{"formula": "C₃₄H₃₂N₂S₂", "sg": "P1̄", "xc": "r2SCAN+rVV10", "closest C–H contact distance [Å]": 1.08, "shortest C–C bond length [Å]": 1.22, "closest C–N contact distance [Å]": 1.43, "closest C–S contact distance [Å]": 1.74}
{"formula": "TlCo3O6", "sg": "C2/m", "xc": "r2SCAN+U", "ratio of bulk modulus to shear modulus": 2.03, "longitudinal sound velocity [km s⁻¹]": 5.69, "transverse wave speed cT [km s⁻¹]": 3.10, "average speed of sound [km s⁻¹]": 3.46, "Debye temperature θD [K]": 462, "minimum phonon thermal conductivity [W/(m·K)]": 1.3}
{"formula": "YRhIn", "sg": "P6̄2m", "xc": "r2SCAN", "ε1 at 633 nm": 1.0, "ε″(633 nm)": 13}
{"formula": "TaMn₄Al", "sg": "F4̄3m", "xc": "r2SCAN", "cell volume per atom [Å³ per atom]": 13.3}
{"formula": "LiAg₂F₄", "sg": "Fddd", "xc": "r2SCAN", "partial DOS of Ag 4d states at EF per eV and Ag atom": 0.57, "partial DOS of F 2p states at EF per eV and F atom": 0.14}
{"formula": "EuZrF₇", "sg": "P2₁", "xc": "r2SCAN", "me* along b [m₀]": 23}
{"formula": "MnNi2Cu", "sg": "P4/mmm", "xc": "r2SCAN", "unscreened plasma energy of the conduction electrons [eV]": 5.63, "smallest principal value of unscreened ħω_p [eV]": 5.43, "lowest plasmon excitation energy [eV]": 13.25, "localised surface plasmon Q factor (−ε1/ε2) for 633 nm light": 0.17, "solar absorptance αs (opaque) [%]": 40, "T_lum (film thickness 10 nm) [%]": 27}
{"formula": "SrHBr3", "sg": "Pna21", "xc": "r2SCAN+rVV10", "energy separation between the two highest valence bands [eV]": 0.00}